Simulation summary

In₄Ga₄Se₇Te [P1]
functional: HSE06+D3(BJ)
calculated largest Eg near the Fermi energy: 0.671 eV
calculated energy gap between occupied and unoccupied states: 0.671 eV